Calculated properties

Formula	System	Functional	Remark	ΔE_sol (host + bixbyite Gd₂O₃ → doped host + monoclinic ZrO₂) [eV per Gd]
unsupported (1̄11) nanosheet comprising 6 cationic layers of m-ZrO₂ (P21/c)	bare, defects per 44 Å²: 2 Gd on Zr and 1 V_O, dopant position: cation layer 2 (surface = 1)	one-shot HSE06 on r2SCAN+rVV10 orbitals and geometries	not checked against measurements; includes a move of the O vacancy to the surface	0.166